La<sub>5</sub>Co<sub>2</sub>Ge in Fmmm, No. 69, neutral Ge on the Co site, supercell size: 32 atoms / LDA / DOS near E<sub>F</sub> (about ±0.4 eV): 0.948 states/eV per atom
Hf<sub>2</sub>Ta<sub>3</sub>Ge<sub>4</sub> in P2<sub>1</sub>/c, No. 14 / r²SCAN-L / DOS near E<sub>F</sub> (about ±0.4 eV): 0.365 states/eV per atom
NbMoSe<sub>2</sub>Te<sub>2</sub> in P-6m2, No. 187, neutral Nb-site vacancy, supercell size: 24 atoms / r²SCAN+rVV10 / DOS near E<sub>F</sub> (about ±0.4 eV): 0.495 states/eV per atom
MgLaSn in P6<sub>3</sub>/mmc, No. 194, neutral Mg-site vacancy, supercell size: 36 atoms / PBEsol / DOS near E<sub>F</sub> (about ±0.4 eV): 0.525 states/eV per atom
Y8Sb3PTe4 in R-3m, neutral Y vacancy (next to 1 P, 2 Sb and 3 Te), 32-atom cell / r²SCAN+SOC / DOS near E<sub>F</sub> (about ±0.4 eV): 0.320 states/eV per atom
MgCu2O4 in Imma, neutral Li interstitial, 28-atom cell / PBEsol / DOS near E<sub>F</sub> (about ±0.4 eV): 0.526 states/eV per atom / spin polarization near E<sub>F</sub>: -18.77 % / net μ<sub>spin</sub> per cell: 3.312 μ_B / maximum local spin moment: 0.845 μ_B
AgIn<sub>6</sub>Au<sub>5</sub>Sn<sub>3</sub> in P1, No. 1, neutral Au on the In site (site 5 of 6), supercell size: 30 atoms / r²SCAN+D3(BJ)-ATM / DOS near E<sub>F</sub> (about ±0.4 eV): 0.336 states/eV per atom
Pt12GaSn3 in P4/mmm / TM / DOS near E<sub>F</sub> (about ±0.4 eV): 0.399 states/eV per atom